Within HSE, Nb2Co2AlSb (space group I-42d) is found to have a theoretical minimum direct band gap of 1.21 eV, a bandgap calculated with spin–orbit coupling (SOC) of 1.17 eV and a theoretical direct gap Eg,dir with spin-orbit coupling included of 1.18 eV.
Ru3Rh3Pt (space group P63/m) was studied in r²SCAN, where its density of states at the Fermi level equals 1.23 per eV per atom.
ScOsGe2 (space group Pbam) was studied in r²SCAN, where its distance between the nearest osmium and germanium atoms equals 2.44 Å, its Ge–Ge nearest-neighbor distance equals 2.47 Å and its distance between the nearest scandium and germanium atoms equals 2.70 Å.
C11H14O3S2 (space group P21) was studied in r2SCAN+rVV10, where its mean atomic volume equals 9.7 Å³ per atom.
Within r²SCAN, bikitaite (Li2Al2Si4O11(OH)2·H2O) (space group P1) is found to have a hole effective mass at 25 degrees from the direction perpendicular to the bc plane of 29 m0.
Within r²SCAN, Ti3FeRh2Al3 (space group P-62m) is found to have a principal component of the electric field gradient at the rhodium site of 3.34 ×10²¹ V/m², a η of the EFG at Rh of 0.01, a principal component of the electric field gradient at the aluminum site of 0.68 ×10²¹ V/m², a η of the EFG at Al of 0.48, an abs(CQ) for Al of 2.40 MHz and a max. NQR freq. (Al) of 0.691 MHz.
VNi12Sn3 (space group P4/mmm) was studied in r²SCAN, where its C_abs/V of a small sphere in water (400–700 nm) equals 16 μm²/μm³ and its C_abs/V of a small sphere in water (700–1350 nm) equals 2.7 μm²/μm³.
Within r²SCAN, ordered SrIn0.5Al0.5 (space group P4/mmm) is found to have a mean atomic volume of 32.1 Å³ per atom.
TlCd2MnBr8 (space group P-1) was studied in r2SCAN+U+rVV10, where its formation energy from the elements equals -0.90 eV/atom.
Sc6Ni16Ga7 (space group Fm-3m) was studied in r²SCAN, where its absorptive part of the interband relative permittivity at 0.5 eV equals 105, its absorptive part of the interband relative permittivity at 0.75 eV equals 47, its absorptive part of the interband relative permittivity at 1 eV equals 25, its absorptive part of the interband relative permittivity at 1.25 eV equals 26, its absorptive part of the interband relative permittivity at 1.5 eV equals 26 and its absorptive part of the interband relative permittivity at 2 eV equals 16.
C20H38N2O8 (space group P-1) was studied in r2SCAN+rVV10, where its principal component of the electric field gradient at the nitrogen site equals -8.81 ×10²¹ V/m², its η of the EFG at N equals 0.08, its abs(CQ) for N equals 4.35 MHz and its max. NQR freq. (N) equals 3.35 MHz.
Within r²SCAN, CaLaZn2Ga2 (space group P-3m1) is found to have an average net Bader charge per Ca atom of 1.39 e, an average net Bader charge per La atom of 1.41 e, an average net Bader charge per Zn atom of -0.51 e and an average net Bader charge per Ga atom of -0.89 e.
Within r2SCAN+U, Cs2Ce3Br8 (space group P-1) is found to have a me* of 4.00 m0.
C8H13N2O5P (space group Pc) was studied in r2SCAN+rVV10 shifted to the HSE06 gap, where its real part of the refractive index at 589 nm with the electric field 17° off the a axis equals 1.61, its principal index of refraction at λ = 589 nm with vibration direction 41° from c equals 1.72 and its refractive index nb at 589 nm equals 1.73.
NdTbCu2O2Te2 (space group P4mm) was studied in r²SCAN, where its formation energy from the elements equals -2.01 eV/atom.
RbPuSn2Br8 (space group P-1) was studied in r2SCAN+U, where its Sn 5s-band center vs. VBM (occupied states) equals -4.88 eV, its occupation n_5p per Sn atom equals 1.4, its occupation n_4p per Br atom equals 5.4 and its Br 4p-band center vs. VBM (occupied states) equals -1.93 eV.
Within r²SCAN, ZrPt6Ga (space group P4/mmm) is found to have a K0 of 237 GPa.
CuPO3 (space group C2/m) was studied in r²SCAN, where its me* equals 0.76 m0.
SrPdWO6 (space group P312) was studied in r²SCAN, where its mh (∥ ab) equals 1.6 m0 and its mh* along c equals 2.9 m0.
Within r2SCAN shifted to the HSE06 gap, Li3CuF7 (space group Cm) is found to have a refractive index nb at 589 nm of 1.56, a refractive index n for 589 nm light polarised normal to (001) of 1.63 and a refractive index n along [100] at λ = 589 nm of 2.00.
Within r2SCAN+U+rVV10, Mn(HSO4)2·H2O (space group P21/c) is found to have a band-gap shift per unit pressure of 43.0 meV/GPa, a theoretical hydrostatic deformation potential of the gap (dE_g/dlnV) of -1.25 eV, a theoretical change in the smallest direct energy gap per unit volumetric strain of -1.02 eV, a logarithmic volume derivative of the magnetic moment of 0.01 and a bulk modulus B of 29.1 GPa.
HfGeS (space group P4/nmm) was studied in r²SCAN, where its unscreened Drude ħω_p equals 3.17 eV, its lowest of the three principal unscreened plasma energies equals 1.08 eV, its lowest volume plasmon energy Ep equals 20.46 eV, its solar absorptance at zero transmittance equals 53 %, its visible light transmittance of a 10 nm film equals 31 % and its width of the energy range where the principal components of Re ε differ in sign equals 0.57 eV.
Li2Mn3AlO8 (space group C2/m) was studied in r2SCAN+U, where its ΔE_hull equals 1 meV/atom and its crystallographic density Dx equals 4.08 g/cc.
Within r²SCAN, CsPb2O4 (space group R3m) is found to have a ΔE_hull of 68 meV/atom, an E_coh per atom of 3.66 eV/atom, a crystallographic density Dx of 7.12 g/cc and a formation energy with SOC of -1.073 eV/atom.
Within HSE, NaLi2CrCl6 (space group C2/c) is found to have a theoretical band gap of 3.79 eV.
Within r²SCAN, CsO2 (space group C2/m) is found to have a fully spin-polarised energy range at the top of the valence band of 0.57 eV and an absolute difference between majority- and minority-spin CBM energies of 3.40 eV.
wolframite-type GaTaO4 was studied in r²SCAN, where its K0 equals 224 GPa.
Within r²SCAN, ScPd5Sn (space group P4/mmm) is found to have a CIELAB lightness L* of 82, an a* of -1, a yellowness (b*) of 3 and a C*ab of 3.
Within r2SCAN+rVV10, NaLiIn2Te4 (space group I-4) is found to have an occupation n_5s per In atom of 1.1, an In 5s-band center vs. VBM (occupied states) of -5.56 eV, an occupation n_5p per In atom of 1.7, an occupation n_5s per Te atom of 1.7, a Te 5s-band center vs. VBM (occupied states) of -10.19 eV and an occupation n_5p per Te atom of 4.6.
Within r2SCAN+rVV10, C5H6N4O (space group P21) is found to have a K0 of 19 GPa.
K2Li2NpTe4 (space group C2/m) was studied in r2SCAN+rVV10, where its me* equals 5.50 m0.
Within r²SCAN, Gd2Co17 (space group R-3m) is found to have a principal component of the electric field gradient at the gadolinium site of 7.53 ×10²¹ V/m², a η of the EFG at Gd of 0.00, an abs(CQ) for Gd of 231 MHz and a max. NQR freq. (Gd) of 116 MHz.